Calculated properties

r²SCAN predicts that the (011) facet of PbAl₂O₄ (No. 40) has an E_surf of 1.2 J/m^2.
r²SCAN predicts that the (101̄0) facet of ordered LaBeGe₀.₅Si₀.₅ (No. 187) has an E_surf of 1.2 J/m^2.
r2SCAN+rVV10 predicts that the (100) facet of CaPb₂SnTe₄ (No. 123) has an E_surf of 0.4 J/m^2.
r²SCAN gives the (111) facet of CoNiB (No. 69) an E_surf of 2.7 J/m^2.
r²SCAN gives the (110) facet of Mn₄ZnGa₃ (No. 123) an E_surf of 1.4 J/m^2.
r²SCAN predicts that the (011) facet of V₂GeAs (No. 11) has an E_surf of 1.4 J/m^2.
r²SCAN predicts that the (0001) facet of YNi₂ (No. 194) (treated as non-magnetic) (remark: perhaps lowered by a distortion) has an E_surf of 1.5 J/m^2.
r2SCAN+rVV10 gives the (211) facet of Tl₂Sn₂S₃ (No. 199) an E_surf of 0.3 J/m^2.
r²SCAN gives the (105) facet of CaNi₂Si₂ (No. 139) (treated as non-magnetic) an E_surf of 1.4 J/m^2.
r²SCAN gives the (101̄0) facet of In₁₃P₁₁S₃ (No. 143) an E_surf of 0.6 J/m^2.
r²SCAN predicts that the (011̄2) facet of NaNiO₂ (No. 152) has an E_surf of 0.8 J/m^2.
r²SCAN gives the (100) facet of ordered Ta₀.₁₂₅Nb₀.₈₇₅Mn₂Sn (No. 225) an E_surf of 1.5 J/m^2.
r2SCAN+rVV10 gives the (210) facet of LiAuTe (No. 216) an E_surf of 0.5 J/m^2.
r²SCAN gives the (31̄2̄1) facet of Fe₃Co₄ (No. 146) an E_surf of 2.2 J/m^2.
r²SCAN predicts that the (0001) surface of BiScIrO6 (R3) (remark: may be polar) has an E_surf of 0.7 J/m^2.
r²SCAN predicts that the (101̄) facet of CuMnFeO₃ (No. 11) has an E_surf of 0.7 J/m^2.